DFT results

At the r2SCAN meta-GGA level, NiIn2 (P-3m1) (remark: without LO-TO splitting) shows a highest-frequency Γ mode without LO–TO splitting of 205 cm^-1.